{"compound": "Sc₂BiSe", "space_group": "R3̄m, No. 166", "method": "PET-MAD-S 1.6 (machine-learned potential)", "shear modulus (Hill average) [GPa]": 38.40, "Young's modulus (Hill average) [GPa]": 95.76, "elastic constant C11 [GPa]": 108.3, "elastic constant C12 [GPa]": 29.86, "elastic constant C13 [GPa]": 47.50, "elastic constant C33 [GPa]": 102.2}
{"compound": "Ba₂SrIn₂", "space_group": "P3̄m1, No. 164", "method": "LDA (VWN)", "density of states within about 0.2 eV of the Fermi level [states/eV per atom]": 0.794}
{"compound": "Sn9Si", "space_group": "R3m", "system": "+1% biaxial strain in the (0001) plane", "method": "r²SCAN", "remark": "without LO-TO splitting", "highest zone-center phonon [cm⁻¹]": 322}
{"compound": "TiPd₂Cd", "space_group": "P4/mmm, No. 123", "system": "constrained to the TiPd₂In lattice", "method": "HSE", "calculated band gap [eV]": 0.00}
{"compound": "YTlGeI6", "space_group": "P312", "method": "SOGGA11-X", "calculated band gap [eV]": 5.00}
{"compound": "Ca8Zn3Ag", "space_group": "P422", "method": "PET-MAD-S 1.6 (machine-learned potential)", "remark": "without LO-TO splitting", "highest zone-center phonon [cm⁻¹]": 174}
{"compound": "cubic Hf3N4", "space_group": "I-43d", "system": "+3% uniaxial strain along [110], other dimensions held", "lab value": "Hf3N4 (amorphous): static permittivity 30 (film, grown by atomic layer deposition)", "method": "GGA-PBEsol", "remark": "doubtful", "static dielectric constant": 42.3}
{"compound": "CSiGe₂", "space_group": "Pmm2, No. 25", "method": "GGA-PBEsol", "volume [Å³ per atom]": 15.8}